First-principles data

| Formula | Space group | Functional | R(450 nm) [%] | R(550 nm) [%] | R(633 nm) [%] | R(650 nm) [%] |
|---|---|---|---|---|---|---|
| quadruple perovskite NaMn₇O₁₂ | Im-3 | r2SCAN+U | 20 | 17 | 20 | 20 |